HSE06@PBE gives PbFCl-type BaFCl a calculated largest E_g near the Fermi energy of 6.863 eV and a calculated HOMO-LUMO gap of 6.863 eV.
PBE+D3 predicts that SiGe5N8 (I-4) has a calculated largest E_g near the Fermi energy of 2.157 eV and a calculated HOMO-LUMO gap of 2.157 eV.
HSE06@PBE gives a Br atom occupying a Cl lattice site in LaCsAsCl (R3m) (1 in 7) a calculated largest E_g near the Fermi energy of 2.571 eV and a calculated HOMO-LUMO gap of 2.571 eV.
DFT (PBEsol) predicts that a neutral H interstitial in Sn3Ge3N8 (P-6) (28-atom cell) has a calculated largest E_g near the Fermi energy of 0.481 eV and a calculated HOMO-LUMO gap of 0.481 eV.
DFT (PBE) gives ZrHf3O8 (I-42m) a calculated largest E_g near the Fermi energy of 4.455 eV and a calculated HOMO-LUMO gap of 4.455 eV.
When undoped Zr3N4 (phase not stated) is measured, the band gap is 2.2 eV (approximate value). AM05 predicts that Si substituting for N in Zr3N4 (I41/amd) (1 in 16) has a calculated largest E_g near the Fermi energy of 0.259 eV and a calculated HOMO-LUMO gap of 0.000 eV.
DFT (r2SCAN) predicts that Sc2InN3 (Immm) has a calculated largest E_g near the Fermi energy of 1.549 eV and a calculated HOMO-LUMO gap of 1.549 eV.
HSE06+D3(BJ)-ATM gives Al3In3AsSb5 (Pmm2) a calculated largest E_g near the Fermi energy of 1.021 eV and a calculated HOMO-LUMO gap of 1.021 eV.